Formula & System & Functional & Remark & Result \\
\hline
hydroxylated monoclinic HfO2(-111), with 2.3 terminal OH and 2.3 bridging OH per nm² & reaction O-Hf(NMe2)3* + O3 → O-Hf(NMe2)2(NMeCH2-OOOH)* (oxidant's insertion; following O-H* + Hf(NMe2)4 → O-Hf(NMe2)3* + HNMe2; the grafted Hf is bonded to two O of the surface), 1.31 nm² cell & r²SCAN+rVV10 & - & new C-O bond length in the product 1.45 angstrom; new H-O bond length in the product 0.99 angstrom \\
hydroxylated monoclinic ZrO2(-111), with 4.5 bridging OH per nm² & reaction hexyne → C6H10* (in which its C bonds to the surface's O; hexyne = 3-hexyne), 1.33 nm² cell & r²SCAN+rVV10 & - & newly formed C-O bond length in the product 1.41 angstrom \\
amorphous Al2O3 with 7.2 OH/nm² & reaction butanal → butanal* (bound by its C and its O), 1.11 nm² of surface per supercell & r²SCAN+rVV10 & one patch of a glass that a learned potential made; the product is barely a minimum; the slab has a lower form & newly formed C-O bond length in the product 1.58 angstrom; newly formed O-Al bond length in the product 1.79 angstrom \\
SiO2(101) surface (α-cristobalite) bearing 4.9 OH/nm² as single silanols & reaction O-InMe2* + O3 → O-InMe(CH2-OOOH)* (oxidant's insertion; following O-H* + InMe3 → O-InMe2* + CH4; the grafted In is bonded to one O and one OH of the surface), slab model with a 1.63 nm² lateral cell & r²SCAN+rVV10 & - & new C-O bond length in the product 1.39 angstrom; new H-O bond length in the product 0.98 angstrom \\